First-principles data

According to r²SCAN+rVV10, F-substituted α-Al$_2$O$_3$(0001) (initially bare, 5.1 O replaced per nm², 2 F per replaced O) (1.37 nm² surface cell) has a broken backbonds per supercell of 0.0.
According to r²SCAN+rVV10, initially bare Cu(110), after adsorbing 2.8 F per nm² (0.72 nm² cell) has a broken backbonds per supercell of 0.0.
According to r²SCAN+rVV10, initially bare β-Si3N4(10-10), after adsorbing 1.5 HF per nm² (1.32 nm² cell) (remark: a rebuilt layer, which a real surface needn't reach) has a broken backbonds per supercell of 3.
According to r²SCAN+rVV10, a GaAs(110) slab with 2.2 HF per nm² adsorbed on its originally bare surface (1.35 nm² surface cell) has a broken backbonds per supercell of 0.0.
At the r²SCAN+rVV10 level, the initially bare anatase TiO$_2$(101) surface at an adsorbed HBr coverage of 2.6 nm⁻² (1.16 nm² surface cell) shows a broken backbonds per supercell of 0.0.
At the r²SCAN+rVV10 level, initially bare Ag(100), after adsorbing 3.0 Br per nm² (1.33 nm² cell) shows a broken backbonds per supercell of 0.0.
According to r²SCAN+rVV10, AlN(10-10) from a bare start, with 4.3 N per nm² substituted, each by 3 Cl (0.93 nm² surface cell) (remark: a rebuilt layer, which a real surface needn't reach) has a broken backbonds per supercell of 2.
At the r²SCAN+rVV10 level, a rearranged form of α-cristobalite SiO2(101) with NH2, after replacing 2.5 NH2 per nm² by Cl (1.63 nm² cell) (remark: the surface is metastable, as it has a lower form) shows a broken backbonds per supercell of 0.0.
According to r²SCAN+rVV10, the (0001) surface of 4H-polytype SiC after Cl displaces 1.0 OH per nm² from an adlayer of one OH on each top Si (0.98 nm² surface cell) (remark: on the hexagonally stacked one of this polytype's two terraces; the starting surface has a lower form) has a broken backbonds per supercell of 0.0.
At the r²SCAN+rVV10 level, initially bare Ru(0001), after adsorbing 4.0 H per nm² (0.76 nm² cell) shows a broken backbonds per supercell of 0.0.
According to r²SCAN+rVV10, the GaN(0001) surface with 3/4 ML OH and 1/4 ML H$_2$O atop Ga, after substitution of Br for 1.0 OH per nm² (1.05 nm² surface cell) (remark: the polar slab has an unscreened field; the starting surface has a lower form) has a broken backbonds per supercell of 0.0.
According to r²SCAN+rVV10, F-adsorbed InP(110) (θ = 16.3 F/nm², initially adsorbate-free surface) (1.47 nm² surface cell) (remark: a rebuilt layer, which a real surface needn't reach) has a broken backbonds per supercell of 8.
According to r²SCAN+rVV10, initially bare bixbyite Y2O3(111), after adsorbing 6.2 HF per nm² (1.94 nm² cell) (remark: a rebuilt layer, which a real surface needn't reach) has a broken backbonds per supercell of 3.
At the r²SCAN+rVV10 level, initially bare Ni(110), after adsorbing 11.8 H per nm² (0.68 nm² cell) (remark: its electronic state is in doubt) shows a broken backbonds per supercell of 0.0.
At the r²SCAN+rVV10 level, Si(111) bearing one Cl per top Si atom, following adsorption of 5.2 Cl per nm² (1.15 nm² surface cell) (remark: a rebuilt layer, which a real surface needn't reach) shows a broken backbonds per supercell of 15.
At the r²SCAN+rVV10 level, a rearranged form of bare monoclinic HfO2(001), after adsorbing 8.5 HCl per nm² (1.05 nm² cell) (remark: a rebuilt layer, which a real surface needn't reach) shows a broken backbonds per supercell of 2.